First-principles data

RPBE//rev-vdW-DF2 run on reaction 1/2 [RhCl(PF3)2]2(g) → Rh(s) + 2 PF3(g) + 1/2 Cl2(g) (remark: this method missed its lab check, putting depositions too far uphill) finished: reaction free energy with each gas at 1 bar (200 °C) = 0.14 eV, reaction free energy with each gas at 1 bar (300 °C) = -0.17 eV